First-principles data

| crystal | case | functional | remark | shortest Ir-Al distance (adsorbate Ir, surface Al) [angstrom] | shortest O-Al distance (adsorbate O, surface Al) [angstrom] | shortest C-Al distance (adsorbate C, surface Al) [angstrom] | longest Ir-C bond length in the adsorbate [angstrom] | max. C-C bond length (adsorbate) [angstrom] | longest C-O bond length in the adsorbate [angstrom] |
|---|---|---|---|---|---|---|---|---|---|
| Ir(C2H4)2(C5H7O2) on Al-precovered Ir(111) (11.2 Al per nm²) | 1.61 nm² cell, acac: acetylacetonate | rev-vdW-DF2 | the surface itself rearranges; an adsorbed state may be short-lived; the search may have missed a lower arrangement of the layer | 2.58 | 1.79 | 2.03 | 2.31 | 1.55 | 1.55 |